GGA-PBEsol run on In3AlAs4 (R-3m), neutral missing arsenic atom (v_As) (next to 3 Al and 3 In), 32-atom simulation cell, with respect to the elemental phases finished: formation energy = 0.67 eV
HSE06 hybrid DFT run on strontium tellurate (C2/c), neutral antisite strontium on the tellurium sublattice (Sr_Te), 24-atom simulation cell, with respect to the elemental phases (remark: doubtful: two programs disagree under PBEsol) finished: formation energy = 3.53 eV
r2SCAN+rVV10 run on Pb3SnS4 (P2_1/m), neutral missing lead atom (v_Pb) (site 3 of 3), 32-atom simulation cell, with respect to the elemental phases (remark: doubtful: it includes the strain energy of another functional's geometry) finished: formation energy = 1.58 eV
MACE-MPA-0 (machine-learned potential) run on Y3RhPd2InSn2 (Cm), neutral antisite palladium on the yttrium sublattice (Pd_Y) (site 1 of 2), 27-atom simulation cell, with respect to the elemental phases (remark: doubtful: it relaxed to a cell whose proportions differ from the given one's by over 8%) finished: formation energy = 2.14 eV
PET-MAD-S 1.6 (machine-learned potential) run on Sc5RuPd4 (P4/mmm), neutral Sc-on-Ru antisite, 40-atom cell, from the pure elements finished: formation energy = 2.65 eV
GGA-PBEsol run on Ti3FeAl3Si2 (P31m), neutral Si vacancy, 27-atom cell, from the pure elements finished: formation energy = 2.30 eV
r2SCAN+D3(BJ)-ATM+SOC run on PdSnSe4, neutral Sn vacancy in a sheet, 36-atom cell, from the pure elements (remark: doubtful: it includes the strain energy of another functional's geometry) finished: formation energy = 3.97 eV
r2SCAN meta-GGA run on TaPt2S2Se4 (Cm), neutral Pt vacancy (next to 1 S and 5 Se), 27-atom cell, from the pure elements (remark: doubtful: it includes the strain energy of another functional's geometry) finished: formation energy = 1.63 eV
rev-vdW-DF2 run on HfPt6Ga (P4/mmm), neutral missing platinum atom (v_Pt) (next to 4 Ga and 8 Pt), 32-atom simulation cell, with respect to the elemental phases (remark: doubtful: it includes the strain energy of another functional's geometry) finished: formation energy = 1.30 eV
DFT-LDA run on Si2GeSn (P1), neutral antisite germanium on the silicon sublattice (Ge_Si) (next to 3 Ge and 1 Sn), 32-atom simulation cell, with respect to the elemental phases (remark: doubtful: it includes the strain energy of another functional's geometry) finished: formation energy = -0.16 eV
PET-MAD-S 1.6 (machine-learned potential) run on CaAg2Ga2 (P4/nmm), neutral Ga vacancy (4-fold site), 30-atom cell, from the pure elements finished: formation energy = 0.90 eV
MACE-MPA-0 (machine-learned potential) run on CdSn2S3 (Imm2), neutral missing cadmium atom (v_Cd), 30-atom simulation cell, with respect to the elemental phases (remark: doubtful: it includes the strain energy of another functional's geometry) finished: formation energy = 1.20 eV